Simulation summary

LDA predicts that Pb3Ge2Sn (Imm2) has a B_0 of 44 GPa. PBEsol gives Y2Zr2Zn3Cd (I4mm) a B_0 of 86 GPa. PET-MAD-S 1.6 (machine-learned potential) predicts that Ga4AlN4Sb (Imm2) has a B_0 of 141 GPa. PBEsol predicts that RbNaZn2Sb2 (P-3m1) has a B_0 of 28 GPa. HSE06 gives NbMoSi4 (P4/mmm) a B_0 of 207 GPa. PET-OMat-S (machine-learned potential) gives BaSrBiI (R3m) a B_0 of 18 GPa. PBEsol predicts that AgGa2BiTe2 (I-4m2) has a B_0 of 45 GPa. MACE-MPA-0 (machine-learned potential) gives BaSrCu2As2 (P-3m1) a B_0 of 50 GPa. PBEsol gives Na3As (Pm-3m) a B_0 of 12 GPa. In the lab, Na3As (α, P63/mmc) shows a bulk modulus of 24.5 GPa. r2SCAN predicts that PbLaZnNbO6 (R3) has a B_0 of 120 GPa. r2SCAN gives FeRhF6 (R-3) a B_0 of 41 GPa. PET-OMat-S (machine-learned potential) predicts that CrAl2ScN (P4/mmm) has a B_0 of 104 GPa. MACE-MPA-0 (machine-learned potential) predicts that Ba2BiNbO6 (C2/m) has a B_0 of 126 GPa. r2SCAN predicts that CaNiZnAl2 (I4mm) has a B_0 of 77 GPa. HISS predicts that YSbO4 (I41/a) (remark: doubtful: the cell is unstable against strain in DFT) has a B_0 of 152 GPa. PET-OMat-S (machine-learned potential) gives CuCdSn2Sb4 (I-4) a B_0 of 41 GPa. PET-OMAD-S (machine-learned potential) predicts that KMgTeI (P3m1) has a B_0 of 21 GPa. rigid-ion Morse (force field) gives MgSiO3 (C2/m) a B_0 of 145 GPa. As measured, MgSiO3 (enstatite, orthorhombic pyroxene) has a bulk modulus of 107.8 GPa (298 K, adiabatic, isotropic average). PET-MAD-S 1.6 (machine-learned potential) gives AgCaScF6 (P3) a B_0 of 106 GPa. MACE-MPA-0 (machine-learned potential) predicts that CaLaRu2Sn2 (P4mm) has a B_0 of 59 GPa. MACE-MPA-0 (machine-learned potential) predicts that Ag4Pd4Ge (I4/mmm) has a B_0 of 107 GPa. PBEsol gives Nb3MoC2N2 (Pmm2) a B_0 of 300 GPa. PBEsol predicts that ScLa2Al2 (Cmmm) has a B_0 of 46 GPa. PET-MAD-S 1.6 (machine-learned potential) gives LuMoN3 (Ama2) a B_0 of 133 GPa. PBEsol gives Zn4S2SeTe (Pm) a B_0 of 66 GPa. MACE-MPA-0 (machine-learned potential) gives Mg3Cu2In (P4/mmm) a B_0 of 49 GPa. PBEsol predicts that CaCu2O3 (Cmmm) has a B_0 of 118 GPa. PET-MAD-S 1.6 (machine-learned potential) predicts that In6AsSb5 (Pmm2) has a B_0 of 45 GPa. PBEsol gives RbK2OCl (P4/mbm) a B_0 of 21 GPa. PET-OMAD-S (machine-learned potential) gives NaAg3ZrSe4 (P-43m) a B_0 of 34 GPa. PET-OMAD-S (machine-learned potential) gives Ag2HgPbS2Te2 (Fmm2) a B_0 of 46 GPa. PBEsol gives Au3Ge (Pm-3m) a B_0 of 137 GPa.